{"formula": "amorphous HfO2 with 6.7 OH per nm²", "case": "full inhibitor layer of (3-aminopropyl)triethoxysilane (bound by APTES + H* → SiC7H18NO2* + C2H6O), 1.19 nm² cell, 1.7 molecules per nm²", "xc": "ωB97M-V//r2SCAN+rVV10", "remark": "r2SCAN+rVV10 missed its lab check on layers' densities and losses; one patch of a glass that a learned potential made", "mean reaction energy per molecule [eV]": -1.60}